Compound & Symmetry & Functional & Remark & Theoretical band gap [eV] \\
\hline
Ba1 C1 F2 O3 Zn1 & No. 176 & HSE03 & - & 6.83 \\
Au1 Cs5 O2 Te1 & No. 123 & DD-r²SCANH & - & 3.34 \\
Hg3 S3 Te1 Zn1 & No. 31 & r2SCAN & - & 0.25 \\
Ag2 Br3 Cl3 Na4 & No. 38 & DSH & - & 5.03 \\
HgZn7S6Te2 & P3m1 & PBEsol & doubtful: the gap is so narrow that the bands may be crossed or inverted & 0.02 \\
Cd1 Ge1 O6 Zn3 & No. 160 & HSE06 & - & 1.42 \\
Co1 F6 Zr1 & No. 148 & HISS & - & 6.40 \\
Br1 I1 La2 S2 & No. 25 & HSE06+D3 & - & 3.94 \\
As1 Co1 Ni1 & No. 189 & PBEsol & - & 0.00 \\
Cu2CrS4 & I-42m & HISS & - & 1.47 \\
Mn2CdHgS3Se & Pm & HSE06 & not the ground state & 1.36 \\
Co1 Mo1 Pt2 & No. 123 & TPSS & - & 0.00 \\
BaAlAu2Ga & I-4m2 & HSE06 & - & 0.00 \\
Al3 Ga2 Sb5 & No. 8 & LDA & - & 0.72 \\
Sc4 Se1 Te5 & No. 166 & HISS & - & 1.13 \\
Au1 V1 & No. 123 & mBEEF & - & 0.00 \\